Computed values

[PBEsol] amorphous Ru60Mo15N25, melt-quenched (remark: a learned potential made the glass): shortest d(Mo–Mo) = 2.65 angstrom, shortest Mo–N distance = 1.93 angstrom, shortest Mo–Ru distance = 2.43 angstrom, shortest d(N–N) = 2.44 angstrom, shortest N–Ru distance = 1.89 angstrom, shortest d(Ru–Ru) = 2.42 angstrom